At the RPBE//rev-vdW-DF2 level, the reaction Al(iPr-amd)(CH3)* → Al(CH3)* + iPr-amd* on Co(0001) (iPr-amd: N,N'-diisopropylacetamidinate) (remark: this method puts whole depositions too far uphill) shows a reaction energy (each species adsorbed separately) of 0.46 eV.